Calculated properties

crystal; symmetry; system; method; remark; result
cubic ordered Mg0.125Zn0.875Se; F-43m; selenium-site nitrogen (N_Se), ordered alloy, 16e Wyckoff site, mixed Zn3Mg1 coordination shell, average bond length 2.47 Å; HSE06 + a hydrogenic model with r2SCAN's band mass; "the host's gap may be too narrow; not checked against measurements"; "acceptor ionization energy (0/-) 0.13 eV; trap depth E_c − E_t (0/-) 2.37 eV"
hexagonal Ru; P63/mmc; boron in an interstitial position (B_i), supercell with 96 lattice sites; DFT-r2SCAN; -; "partial charge on boron from Bader analysis -0.05 e; minimum B-Ru distance 2.02 angstrom; B coordination number (CN) 6; V_rel 8.7 Å3; lowest principal component of the defect's elastic dipole 17.8 eV; intermediate eigenvalue of the elastic dipole tensor 17.8 eV"
H at an O vacancy site in amorphous Sn Zn oxide with Sn and Zn in the atomic ratio 2:1; -; mean over sites, E_F = E_c, versus ½O2 and ½H2; HSE06 (relaxed in HSE06); "a learned potential made the glass; not checked against measurements"; defect formation energy, q = +1 2.77 eV
m-HfO2; -; oxygen-site fluorine next to hafnium-site indium (F_O–In_Hf), most stable geometry for each charge state; DFT-HSE06; "the supercell may bias an open shell's anisotropy; not checked against measurements"; "thermodynamic transition level ε(+1/0) relative to the valence band maximum at a hydrostatic volumetric strain of -1.5% 0.343 eV; thermodynamic transition level ε(+1/0) relative to the valence band maximum at a hydrostatic volumetric strain of +1.5% 0.367 eV; thermodynamic transition level ε(+1/0) relative to the valence band maximum under -2% biaxial strain in the (001) plane 0.395 eV; thermodynamic transition level ε(+1/0) relative to the valence band maximum under +2% biaxial strain in the (001) plane 0.353 eV; Fermi level above E_V at which the stable charge state changes between +1 and 0, at -1% strain under uniaxial stress along [100] 0.363 eV; Fermi level above E_V at which the stable charge state changes between +1 and 0, at +1% strain under uniaxial stress along [100] 0.334 eV"